According to r2SCAN meta-GGA, Au10ZnIn6 in C2/m, #12 has an electrons per atom (filled shells, In 5p) of 2.2 and a band centre from the Fermi level (filled shells, In 5p) of -3.88 eV.

At the r2SCAN meta-GGA level, Pd4Bi in Imma shows an electrons per atom (filled shells, Pd 4d) of 9.4, a band centre from the Fermi level (filled shells, Pd 4d) of -2.59 eV, an electrons per atom (filled shells, Bi 6s) of 1.7, a band centre from the Fermi level (filled shells, Bi 6s) of -11.28 eV, an electrons per atom (filled shells, Bi 6p) of 2.9 and a band centre from the Fermi level (filled shells, Bi 6p) of -4.45 eV.

According to r2SCAN meta-GGA, Ti2MoGa3 in Cmmm has an electrons per atom (filled shells, Ga 4p) of 2.3 and a band centre from the Fermi level (filled shells, Ga 4p) of -3.48 eV.

According to r2SCAN meta-GGA, La4FeAl in P-1, #2 has an electrons per atom (filled shells, Al 3p) of 2.1 and a band centre from the Fermi level (filled shells, Al 3p) of -1.20 eV.

At the r2SCAN meta-GGA level, Pt12In3Bi in P4/mmm, #123 shows an electrons per atom (filled shells, Pt 5d) of 9.0, a band centre from the Fermi level (filled shells, Pt 5d) of -3.16 eV, an electrons per atom (filled shells, In 5s) of 1.2, a band centre from the Fermi level (filled shells, In 5s) of -6.37 eV, an electrons per atom (filled shells, In 5p) of 2.0 and a band centre from the Fermi level (filled shells, In 5p) of -4.77 eV.

According to r2SCAN+rVV10, K2InCl3 in Pmmn, #59 has an electrons per atom (filled shells, K 3p) of 6.0, a band centre from the valence band top (filled shells, K 3p) of -12.98 eV, an electrons per atom (filled shells, In 5s) of 1.8, a band centre from the valence band top (filled shells, In 5s) of -2.37 eV, an electrons per atom (filled shells, In 5p) of 0.9 and an electrons per atom (filled shells, Cl 3p) of 5.7.

According to r2SCAN meta-GGA, CsPaB2O6 in Pmn21, #31 has an electrons per atom (filled shells, B 2p) of 1.0, a band centre from the valence band top (filled shells, B 2p) of -4.29 eV, an electrons per atom (filled shells, O 2p) of 4.8 and a band centre from the valence band top (filled shells, O 2p) of -2.38 eV.

According to r2SCAN meta-GGA, scandium arsenate (ScAsO4) in Cmcm, #63 has an electrons per atom (filled shells, Sc 3d) of 1.1, a band centre from the valence band top (filled shells, Sc 3d) of -3.16 eV, an electrons per atom (filled shells, As 4s) of 0.5, a band centre from the valence band top (filled shells, As 4s) of -8.42 eV, an electrons per atom (filled shells, As 4p) of 1.1 and a band centre from the valence band top (filled shells, As 4p) of -4.85 eV.

At the r2SCAN+U+rVV10 level, MnMo2F12 in P-1 shows an electrons per atom (filled shells, Mn 3d) of 5.1, a band centre from the valence band top (filled shells, Mn 3d) of -1.75 eV, an electrons per atom (filled shells, Mo 4d) of 3.1, a band centre from the valence band top (filled shells, Mo 4d) of -5.48 eV, an electrons per atom (filled shells, F 2p) of 5.5 and a band centre from the valence band top (filled shells, F 2p) of -4.51 eV.

According to r2SCAN+rVV10, Er2GeI2 in P-3m1, #164 has an electrons per atom (filled shells, Er 5d) of 1.9, an electrons per atom (filled shells, Ge 4s) of 1.3, a band centre from the valence band top (filled shells, Ge 4s) of -7.77 eV, an electrons per atom (filled shells, Ge 4p) of 3.4, a band centre from the valence band top (filled shells, Ge 4p) of -1.27 eV and an electrons per atom (filled shells, I 5p) of 5.2.

At the r2SCAN meta-GGA level, SrCu2AlSi in Imm2 shows an electrons per atom (filled shells, Cu 3d) of 9.8, a band centre from the Fermi level (filled shells, Cu 3d) of -3.12 eV, an electrons per atom (filled shells, Al 3p) of 2.5, a band centre from the Fermi level (filled shells, Al 3p) of -3.09 eV, an electrons per atom (filled shells, Si 3p) of 3.5 and a band centre from the Fermi level (filled shells, Si 3p) of -2.83 eV.

According to r2SCAN meta-GGA, V3Co3Pt2 in Pmmm, #47 has an electrons per atom (filled shells, V 3d) of 3.9, a band centre from the Fermi level (filled shells, V 3d) of -2.14 eV, an electrons per atom (filled shells, Co 3d) of 7.8, a band centre from the Fermi level (filled shells, Co 3d) of -2.43 eV, an electrons per atom (filled shells, Pt 5d) of 8.9 and a band centre from the Fermi level (filled shells, Pt 5d) of -4.52 eV.